{"compound": "rhombohedral Ti2Nb2C3", "space_group": "R-3m", "method": "DFT-r2SCAN", "unit-cell edge length a [Å]": 3.108, "c-axis length [Å]": 29.87, "calculated density [g/cc]": 6.330, "average nearest-neighbour interatomic distance [Å]": 2.148}